First-principles data

Experiment gives Tl3AsSe3 (R3m) a = 9.87, c = 7.094 Å (single crystal). When Tl3AsSe3 (R3m, #160) is calculated with DFT (r2SCAN), the lattice parameter a is 10.08 Å and the lattice parameter c is 7.192 Å.
When palladium tantalum telluride (PdTa2Te6) (C2/m, #12) is calculated with r²SCAN+rVV10, the lattice parameter a is 13.69 Å, the b-axis length is 3.603 Å and the lattice parameter c is 11.28 Å.